DFT results

Crystal & System & Functional & Remark & Result \\
\hline
thermal ALD of TiSi$_{2}$ on Si-terminated C54-TiSi$_{2}$(111) using a Ti(C$_{6}$H$_{6}$)$_{2}$/SiH$_{4}$/H$_{2}$ pulse sequence & doses: 10 Pa for 2 s then 100 Pa for 10 s then 100 Pa for 10 s, with 5 s purges & a mean-field microkinetic model on r2SCAN+rVV10//rev-vdW-DF2 (worse than guessing on published processes) & this model missed its lab check; the model has no sink for the precursor's carbon, so any that stays limits growth; saturation is unsure, as dense layers rebuild the surface; no growth of TiSi2, with solid SiC favoured; that may be false, as this functional puts deposition too far uphill; not yet steady & net GPC (Si, 200 °C) 0.024 atoms/nm²; net GPC (Ti, 200 °C) 0.012 atoms/nm² \\
W(C$_{6}$H$_{6}$)$_{2}$/SiH$_{3}$N(CH$_{3}$)$_{2}$ thermal ALD of WSi$_{2}$ (W(C$_{6}$H$_{6}$)$_{2}$ dosed first) on Si-terminated t-WSi$_{2}$(112) (t = tetragonal) & doses: 10 Pa for 2 s then 100 Pa for 10 s, with 5 s purges & a mean-field microkinetic model on optB88-vdW//rev-vdW-DF2 (worse than guessing on published processes) & this model missed its lab check; the model has no sink for the precursor's carbon, so any that stays limits growth; saturation is unsure, as dense layers rebuild the surface; no growth of WSi2, with solid SiC favoured; that may be false, as this functional puts deposition too far uphill & net GPC (Si, 300 °C) 0.00 atoms/nm²; net GPC (W, 300 °C) 0.00 atoms/nm²; net GPC (Si, 400 °C) 0.00 atoms/nm²; net GPC (W, 400 °C) 0.00 atoms/nm² \\
three-pulse thermal ALD process for TaSi$_{2}$ with TaCl$_{5}$ first, SiH$_{4}$ second and H$_{2}$ third on Si-terminated TaSi$_{2}$(10$\bar{1}$2) & doses: 10 Pa for 2 s then 100 Pa for 10 s then 100 Pa for 10 s, with 5 s purges & a mean-field microkinetic model on rev-vdW-DF2 (worse than guessing on published processes) & this model missed its lab check; some by-products' volatility is assumed; saturation is unsure, as dense layers rebuild the surface; self-limited growth; the amount may depend on the film's assumed reach & net GPC (Si, 400 °C) 6.7 atoms/nm²; net GPC (Ta, 400 °C) 3.4 atoms/nm² \\